Computed values

Compound; Space group; System; Theory; Magnetic moment of K (in the lowest state) [μB]; Relaxation volume (in the lowest state) [Å³]; Shortest K-Zr distance (in the lowest state) [Å]
Zr; P6_3/mmc; vacancy-mediated migration of K, substitutional on the Zr site, paired with V_Zr; r2SCAN; 0; -0.4; 3.06